DFT results

[r²SCAN] ZnBe2S3 (Fdd2, no. 43): ε_inf = 5.14, lattice contribution to the static dielectric constant = 2.61, refr. index = 2.27, Δn = 0.014, sub-bandgap reflectance = 0.151, α_e = 13.3 Å³ per formula unit
[r²SCAN] CaIrAsO6 (P-31c) (remark: has imaginary modes; may be too low, without LO-TO splitting): highest phonon frequency ω_max = 723 cm⁻¹
[PBEsol+SOC] CaSn (Cmcm, no. 63): superconducting transition temperature for μ* = 0.10 = 0.49 K, superconducting transition temperature for μ* = 0.16 = 0.00 K
[r²SCAN+U] LiCoAsO4 (Pnma), at 300 K: upper cut-off frequency enclosing 50% of the integrated spectral thermal conductivity κ(ω) for 100 nm grains = 68 cm⁻¹, upper cut-off frequency enclosing 90% of the integrated spectral thermal conductivity κ(ω) for 100 nm grains = 176 cm⁻¹
[r²SCAN and r²SCAN+rVV10] Ga2Te3 (Imm2, no. 44): ε_inf = 9.66, lattice contribution to the static dielectric constant = 2.76, refr. index = 3.11, Δn = 0.026, sub-bandgap reflectance = 0.263, α_e = 27.8 Å³ per formula unit
[HSE06+SOC] Ba2Sn (Pnma, no. 62): undoped Seebeck coefficient at room temperature = -70 μV/K, undoped Seebeck coefficient at 600 K = -73 μV/K, undoped Seebeck coefficient at 900 K = -108 μV/K
[HSE06+SOC] orthorhombic NaTaO3 (Pnma, no. 62), free carriers (electrons): S at carrier concentration 1e+18 cm⁻³ and T = 300 K = -481 μV/K, S at carrier concentration 1e+19 cm⁻³ and T = 300 K = -294 μV/K, S at carrier concentration 1e+20 cm⁻³ and T = 300 K = -153 μV/K, S at carrier concentration 1e+21 cm⁻³ and T = 300 K = -65 μV/K
[r²SCAN] SrSbAsO6 (P312, no. 149) (remark: signs depend on the cell's orientation): piezoelectric constant e14 = -0.04 C m⁻², piezoelectric constant e22 = 0.23 C m⁻²